First-principles data

According to r2SCAN meta-GGA, a neutral Cu interstitial in InGa6As7 in R3 (28-atom cell) has a displacement d_max of the most displaced host atom of 0.085 angstrom.
According to r2SCAN meta-GGA, a neutral C interstitial (Cᵢ) in trigonal CaMg₈Y₃ in #156 (36-site supercell) has a displacement d_max of the most displaced host atom of 0.303 angstrom.
According to r2SCAN meta-GGA, a neutral O interstitial (Oᵢ) in monoclinic GaB₂P₃ in #8 (24-site supercell) has a displacement d_max of the most displaced host atom of 0.418 angstrom.
According to r2SCAN meta-GGA, a neutral Nb vacancy (14-fold site) in Nb8Pd in I4/mmm (27-atom cell) has a displacement d_max of the most displaced host atom of 0.147 angstrom.
According to r2SCAN+rVV10, a neutral O interstitial in W2TiMoTe8 in P-6m2 (36-atom cell) has a displacement d_max of the most displaced host atom of 0.126 angstrom.
At the r2SCAN meta-GGA level, a neutral Ga monovacancy (V_Ga) (site 7 of 8) in monoclinic Ga₄N₃As in #6 (32-site supercell) shows a displacement d_max of the most displaced host atom of 2.320 angstrom.
According to r2SCAN meta-GGA, the neutral Sn self-interstitial (Snᵢ) in monoclinic SnSi₂ in #10 (24-site supercell) has a displacement d_max of the most displaced host atom of 1.771 angstrom.
At the r2SCAN meta-GGA level, the neutral Sc self-interstitial (Scᵢ) in tetragonal ScAlGe in #129 (24-site supercell) shows a displacement d_max of the most displaced host atom of 0.293 angstrom.
According to r2SCAN+D3(BJ), the neutral S self-interstitial (Sᵢ) in rhombohedral ordered W₀.₅Mo₀.₅S₀.₅Se₁.₅ in #160 (24-site supercell) has a displacement d_max of the most displaced host atom of 1.476 angstrom.
According to r2SCAN meta-GGA, a neutral O interstitial (Oᵢ) in monoclinic CaSb₃ in #12 (32-site supercell) (remark: doubtful: the cells may differ in a second way, such as a distortion that only some of them made, so their differences needn't come from the stated change) has a displacement d_max of the most displaced host atom of 0.627 angstrom.
According to HSE06 hybrid DFT, a neutral Ba interstitial in cubic BaF2 in Fm-3m (24-atom cell) has a displacement d_max of the most displaced host atom of 0.315 angstrom.
At the r2SCAN+D3(BJ) level, a neutral S-on-Mo antisite defect (S_Mo) in hexagonal NbMoS₂Se₂ in #187 (24-site supercell) (remark: doubtful: the cells may differ in a second way, such as a distortion that only some of them made, so their differences needn't come from the stated change) shows a displacement d_max of the most displaced host atom of 0.105 angstrom.
According to r2SCAN meta-GGA, a neutral P interstitial in Al4P2AsSb in P3m1 (72-atom cell) has a displacement d_max of the most displaced host atom of 1.540 angstrom.
According to DFT (PBEsol), the neutral Cu self-interstitial (Cuᵢ) in orthorhombic K₂CuPbN₆O₁₂ in #69 (44-site supercell) has a displacement d_max of the most displaced host atom of 0.556 angstrom.
At the r2SCAN meta-GGA level, a neutral H interstitial (Hᵢ) in tetragonal Ga₂AlN₃ in #115 (48-site supercell) shows a displacement d_max of the most displaced host atom of 0.206 angstrom.
According to r2SCAN meta-GGA, a neutral O interstitial in Ti3RuPd4 in P4/mmm (32-atom cell) has a displacement d_max of the most displaced host atom of 0.293 angstrom.
According to r2SCAN meta-GGA, the neutral C self-interstitial (Cᵢ) in hexagonal ZrCoC in #189 (27-site supercell) has a displacement d_max of the most displaced host atom of 0.665 angstrom.
At the r2SCAN meta-GGA level, a neutral H interstitial (Hᵢ) in orthorhombic Rb₂P₃ in #69 (30-site supercell) shows a displacement d_max of the most displaced host atom of 0.247 angstrom.
At the r2SCAN meta-GGA level, the neutral S self-interstitial (Sᵢ) in tetragonal ordered Cd₀.₅Hg₀.₂₅Zn₀.₂₅S in #82 (32-site supercell) shows a displacement d_max of the most displaced host atom of 0.912 angstrom.
At the r2SCAN meta-GGA level, the neutral Ga self-interstitial (Gaᵢ) in orthorhombic ordered In₀.₁₂₅Ga₀.₈₇₅P₀.₂₅As₀.₇₅ in #35 (32-site supercell) shows a displacement d_max of the most displaced host atom of 0.197 angstrom.
According to DFT (PBEsol), a neutral B interstitial (Bᵢ) in rhombohedral CrSn₄Se₈ in #166 (26-site supercell) has a displacement d_max of the most displaced host atom of 0.963 angstrom.
At the r2SCAN meta-GGA level, a neutral O monovacancy (V_O) (site 2 of 4) in monoclinic MgZrSi₂O₇ in #5 (33-site supercell) shows a displacement d_max of the most displaced host atom of 0.809 angstrom.
According to r2SCAN meta-GGA, a neutral Li interstitial (Liᵢ) in hexagonal La₂O₃ (30-site supercell) has a displacement d_max of the most displaced host atom of 0.387 angstrom.
According to r2SCAN meta-GGA, a neutral H interstitial (Hᵢ) in monoclinic Ag₂Cr₃TaS₈ in #10 (28-site supercell) (remark: not the ground state) has a displacement d_max of the most displaced host atom of 0.005 angstrom.